Computed values

We ran transition-state theory on rev-vdW-DF2//r2SCAN+rVV10 on the reaction [C2H3O2]* + Ti(NMe2)4 → NMe2* + [C2H3O2]Ti(NMe2)3 (Ti(NMe2)4 = tetrakis(dimethylamido)titanium) at a full inhibitor layer of acetic acid (bound by AcOH + OH* → C2H3O2* + H2O; 3.4 per nm²) on amorphous SiO2 surface with an OH density of 4.1 nm⁻² (1.45 nm² cell, gas at 10 Pa) (remark: not checked against measurements; from a constrained structure, not a true saddle; one patch of a glass that a learned potential made; the separated products may be too high; the slab has a lower form; with estimated vibrations) and found that its log10 of the net turnover frequency in s⁻¹ at 150 °C, neglecting competing reactions is -9.8, its log10 of the net turnover frequency in s⁻¹ at 250 °C, neglecting competing reactions is -9.2 and its log10 of the net turnover frequency in s⁻¹ at 350 °C, neglecting competing reactions is -8.7.